Calculated properties

[r2SCAN meta-GGA] Ga2RuIr (space group Fm-3m): volume = 13.6 Å3/atom